{"compound": "Zr2SeS", "space_group": "Imm2, orthorhombic", "method": "GFN1-xTB (tight binding)", "average DOS within approximately ±0.2 eV of the Fermi level [states/eV per atom]": 1.723, "average Fermi velocity [10⁵ m/s]": 0.560, "G_Hill [GPa]": 32.24, "E_Hill [GPa]": 81.73, "Poisson's ratio (Voigt–Reuss–Hill average)": 0.267, "speed of sound (longitudinal, polycrystalline) [km/s]": 4.179}
{"compound": "MgCNi3", "space_group": "Pm-3m, cubic", "system": "-2.4% biaxial strain in (001), no Poisson relaxation", "method": "DFT (PBE)", "average DOS within approximately ±0.2 eV of the Fermi level [states/eV per atom]": 0.839}
{"compound": "LaAuSb2", "space_group": "P4/nmm", "method": "r2SCAN meta-GGA", "average DOS within approximately ±0.2 eV of the Fermi level [states/eV per atom]": 0.280}
{"compound": "In5Zn", "space_group": "R32, rhombohedral", "method": "optB88-vdW", "average DOS within approximately ±0.2 eV of the Fermi level [states/eV per atom]": 0.473}
{"compound": "Be", "space_group": "P63/mmc, hexagonal", "system": "+1.6% biaxial strain in (0001), no Poisson relaxation", "method": "WC", "average DOS within approximately ±0.2 eV of the Fermi level [states/eV per atom]": 0.064}
{"compound": "HfWSiPd", "space_group": "Pmmm, orthorhombic", "system": "under 10 GPa pressure", "method": "AM05", "average DOS within approximately ±0.2 eV of the Fermi level [states/eV per atom]": 0.538}
{"compound": "Pt3YB", "space_group": "Pm-3m, cubic", "method": "DFT-LDA", "average DOS within approximately ±0.2 eV of the Fermi level [states/eV per atom]": 0.587}
{"compound": "HfSSe", "space_group": "P-6m2, hexagonal", "method": "rVV10", "remark": "doubtful", "average DOS within approximately ±0.2 eV of the Fermi level [states/eV per atom]": 0.150}
{"compound": "AgCoMo3Nb3", "space_group": "R3, rhombohedral", "method": "r2SCAN meta-GGA", "average DOS within approximately ±0.2 eV of the Fermi level [states/eV per atom]": 0.950, "degree of spin polarisation around EF [%]": 16.14, "largest local magnetic moment (spin contribution) [μ_B]": 1.646}
{"compound": "Sn5Pb3", "space_group": "C222, orthorhombic", "method": "r2SCAN meta-GGA", "average DOS within approximately ±0.2 eV of the Fermi level [states/eV per atom]": 0.486}
{"compound": "YHf2Zr", "space_group": "Pmm2", "method": "revPBE", "average DOS within approximately ±0.2 eV of the Fermi level [states/eV per atom]": 0.865, "average Fermi velocity [10⁵ m/s]": 2.686}
{"compound": "Ge2Ga2S5", "space_group": "P-3m1, trigonal", "method": "r2SCAN+rVV10", "average DOS within approximately ±0.2 eV of the Fermi level [states/eV per atom]": 0.082}